Formula	Space group	System	Functional	Remark	Substitution energy [eV]
Ga3AlSeTe5	Cm	Bi substituting for Te (site 2 of 5), 1 in 15	r²SCAN	-	1.25
SrB2F8	C2/m	Zn substituting for B, 1 in 8	HSE	doubtful: it includes the strain energy of another functional's geometry	6.96
Cr$_{2}$TiNbN$_{4}$	#1	substitutional Cl impurity at the N site (ClN) (site 5 of 8), 1 in 16	HSE	doubtful: it includes the strain energy of another functional's geometry	4.75
Ba$_{2}$Rh$_{3}$PdSb$_{4}$	#21	substitutional As impurity at the Sb site (AsSb) (site 2 of 3), 1 in 12	SG4	doubtful: it includes the strain energy of another functional's geometry	0.09
La$_{3}$PdCu$_{3}$	#5	substitutional Ba impurity at the La site (BaLa) (12-fold site), 1 in 15	r²SCAN	-	0.80
HgZn$_{2}$Te$_{3}$	#8	substitutional Bi impurity at the Te site (BiTe) (site 1 of 6), 1 in 18	AM05	doubtful: it includes the strain energy of another functional's geometry	1.43
HfNiCuIn	F-43m	Sc substituting for Hf, 1 in 8	HSE	doubtful: it includes the strain energy of another functional's geometry	-0.30
MgTiRh$_{4}$Zn$_{2}$	#123	substitutional Ga impurity at the Zn site (GaZn) (site 1 of 2), 1 in 8	WC	doubtful: it includes the strain energy of another functional's geometry	-0.93
Au$_{5}$Sn	#155	substitutional Ni impurity at the Sn site (NiSn), 1 in 4	GGA-PBEsol	doubtful	1.03
NbMo$_{3}$Se$_{4}$Te$_{4}$	#156	substitutional Cr impurity at the Mo site (CrMo) (next to 6 Se), 1 in 9	rVV10	-	0.83
IrRh$_{5}$Al$_{6}$	#12	substitutional Ge impurity at the Al site (GeAl) (next to 2 Ir and 6 Rh), 1 in 18	HSE	-	2.15
WMo$_{3}$Se$_{3}$Te$_{5}$	#1	substitutional S impurity at the Te site (STe) (site 2 of 5), 1 in 10	PET-OMat-S (machine-learned potential)	doubtful: it includes the strain energy of another functional's geometry	-0.94
Ge$_{8}$SSe$_{5}$Te$_{2}$	#6	substitutional Sb impurity at the Ge site (SbGe) (site 6 of 8), 1 in 16	rVV10	-	0.72
tetragonal H$_{6}$PNO$_{4}$	-	substitutional Ge impurity at the P site (GeP), 1 in 4	PBEsol+D3(BJ)	doubtful: it includes the strain energy of another functional's geometry	5.04
Cr$_{3}$Ir	#223	substitutional Cd impurity at the Ir site (CdIr), 1 in 8	r²SCAN	-	2.74
pyrite-type magnesium dioxide	-	substitutional Ir impurity at the Mg site (IrMg), 1 in 8	WC	doubtful: it includes the strain energy of another functional's geometry	5.98
rhombohedral lanthanum aluminum oxide	-	substitutional Ca impurity at the La site (CaLa), 1 in 8	MS0	doubtful: it includes the strain energy of another functional's geometry	3.71
Hf$_{4}$S$_{3}$Se$_{4}$Te	#156	substitutional Lu impurity at the Hf site (LuHf) (site 2 of 4), 1 in 12	SCAN+rVV10	-	0.02
Hf$_{2}$RuRh	#225	substitutional Ag impurity at the Rh site (AgRh), 1 in 8	HSE	-	2.32
Cu2ZnSnS4	I-42m	O substituting for S, 1 in 16	WC	doubtful: it includes the strain energy of another functional's geometry	-0.55
alpha-lithia	-	substitutional Ni impurity at the Li site (NiLi), 1 in 32	r²SCAN+rVV10	doubtful: the run may have ended in a false, metastable or unconverged electronic or spin state	4.37
Mn2Ga3	P4/m	Sn substituting for Ga (next to 8 Ga and 4 Mn), 1 in 18	HSE	doubtful: it includes the strain energy of another functional's geometry	0.34
YAuBi2	P4/mmm	Sn substituting for Bi, 1 in 16	MACE-MPA-0 (machine-learned potential)	-	-0.18
Ti$_{2}$V$_{5}$W$_{5}$	#156	substitutional Hf impurity at the vanadium site (Hf$_\text{V}$) (next to 2 Ti, 3 V and 9 W), 1 in 15	GGA-PBEsol	-	0.53